Computed values

When copper rhenium oxide (CuReO4) (Fd-3m) is calculated with r²SCAN+U+rVV10, the average volume per atom is 13.4 Å^3/atom. We ran PBEsol on KNaLa4Ge2Te3 (P3m1) and found that its bulk modulus K is 30 GPa. When ThZrO4 (Fd-3m) is calculated with r²SCAN, the enthalpy of formation is -3.86 eV/atom. We ran r²SCAN, against HSE06's band edges on Ag_{Sr} in Sr6O5S (C2/m) and found that its donor depth below E_c is 3.72 eV, its Ag acceptor level above the valence band maximum is 1.15 eV and its depth of the defect's deepest level from the nearer band edge is 1.15 eV. When lead tungsten oxide (PbW2O8) (P213) is calculated with r²SCAN, the magnetization M is 0.00 μB per atom. When the Al2CS(101) surface (C222) is calculated with r²SCAN, the surface formation energy is 1.57 J/m^2. We ran r²SCAN on the (210) surface of Ti3P-type Nb3Si (P42/n) and found that its surface formation energy is 2.50 J/m^2. We ran r²SCAN on ScGa4N5 (R3m) and found that its average volume per atom is 11.6 Å^3/atom. When strontium cerium oxide (Sr2Ce2O5) (Cmcm) is calculated with r²SCAN, the average volume per atom is 17.0 Å^3/atom. When NiAu7 (Fm-3m) is calculated with revTPSS, the ρ is 18.39 g/cc and the total density of states (TDOS) at E_F is 0.38 per eV per atom. When neutral V_{In} in LiIn5Se4S4 (P-42m) (In-rich) is calculated with r²SCAN+rVV10, the formation enthalpy is 3.44 eV. When K5SbSe4 (Cmc21) is calculated with HSE06+D3, the calculated band-gap energy is 1.93 eV.